Crystal  Space group  Theory  Result
cubic MnRh₂Se₄  Fd3̄m  DFT-r2SCAN  averaged Mn self-IFC 99 N/m; averaged Rh self-IFC 241 N/m; averaged Se self-IFC 156 N/m
monoclinic GeNaNbO₅  P2₁/c  DFT-r2SCAN  averaged Na self-IFC 43 N/m; averaged Ge self-IFC 575 N/m; averaged Nb self-IFC 523 N/m; averaged O self-IFC 253 N/m